DFT results

We ran r²SCAN on BaPd₄Sb₃ [Cmcm, no. 63] and found that its crystallographic density D_x is 8.04 g/cm3, its formation energy with respect to competing phases is 52 meV/atom, its E_coh is 3.92 eV/atom and its DOS at the Fermi level is 0.40 per eV per atom. We ran r²SCAN on Sc₃O₄ [Cmmm, no. 65] and found that its crystallographic density D_x is 3.90 g/cm3, its formation energy with respect to competing phases is 142 meV/atom, its E_coh is 6.88 eV/atom and its DOS at the Fermi level is 0.23 per eV per atom. When KAgTa₂Si₄O₁₄ [Pc, no. 7] is calculated with r²SCAN, the crystallographic density D_x is 4.64 g/cm3, the formation energy with respect to competing phases is 14 meV/atom and the E_coh is 6.37 eV/atom. When MgMo₅O₈ [P2₁/c, no. 14] is calculated with r²SCAN, the crystallographic density D_x is 6.51 g/cm3, the formation energy with respect to competing phases is 60 meV/atom and the E_coh is 5.73 eV/atom. When Ba₈O₇ [P4/mmm, no. 123] is calculated with r²SCAN+rVV10, the crystallographic density D_x is 5.93 g/cm3, the E_coh is 5.12 eV/atom and the DOS at the Fermi level is 0.209 per eV per atom. We ran r²SCAN on Co7Ni8Ga [P4/mmm] and found that its crystallographic density D_x is 9.17 g/cm3, its formation energy with respect to competing phases is 45 meV/atom, its E_coh is 4.61 eV/atom and its DOS at the Fermi level is 0.67 per eV per atom. We ran r²SCAN+rVV10 on BiInSnGeTe₆ [R3, no. 146] and found that its crystallographic density D_x is 6.29 g/cm3, its formation energy with respect to competing phases is 27 meV/atom and its E_coh is 3.01 eV/atom. We ran r²SCAN on Mg₃B₄O [P-3m1, no. 164] and found that its crystallographic density D_x is 2.90 g/cm3, its formation energy with respect to competing phases is 13 meV/atom, its E_coh is 4.96 eV/atom and its DOS at the Fermi level is 0.14 per eV per atom. When TiNi₃H [Pm-3m, no. 221] is calculated with r²SCAN, the crystallographic density D_x is 7.72 g/cm3, the formation energy with respect to competing phases is 156 meV/atom, the E_coh is 4.41 eV/atom and the DOS at the Fermi level is 1.20 per eV per atom. When half-Heusler MgAuSn [F-43m, no. 216] is calculated with r²SCAN+rVV10, the crystallographic density D_x is 8.56 g/cm3, the formation energy with respect to competing phases is -68 meV/atom, the E_coh is 3.46 eV/atom and the DOS at the Fermi level is 0.33 per eV per atom. We ran r²SCAN on ScAsS [P3m1, no. 156] and found that its crystallographic density D_x is 3.97 g/cm3, its formation energy with respect to competing phases is 101 meV/atom, its E_coh is 4.76 eV/atom and its DOS at the Fermi level is 0.28 per eV per atom. When silver bismuth telluride [R3m, no. 160] is calculated with r²SCAN, the crystallographic density D_x is 7.09 g/cm3 and the formation energy with respect to competing phases is 38 meV/atom. As measured, AgBiTe2 (phase not stated) has a density of 8.14 g/cm³ (X-ray density). We ran r²SCAN+rVV10 on SmBi₉ [P2/m, no. 10] (nonmagnetic calculation) and found that its crystallographic density D_x is 10.01 g/cm3 and its DOS at the Fermi level is 0.374 per eV per atom. When SmPd₅Au₄ [P4/m, no. 83] is calculated with r²SCAN, the crystallographic density D_x is 14.28 g/cm3, the formation energy with respect to competing phases is 9 meV/atom and the DOS at the Fermi level is 0.26 per eV per atom. We ran r²SCAN on Pa3Rh3Sb4 [I-43d] and found that its crystallographic density D_x is 11.15 g/cm3, its formation energy with respect to competing phases is -123 meV/atom and its E_coh is 5.51 eV/atom. When Y₂CF₂ [P6₃mc, no. 186] is calculated with r²SCAN, the crystallographic density D_x is 5.12 g/cm3, the formation energy with respect to competing phases is 18 meV/atom and the E_coh is 6.21 eV/atom.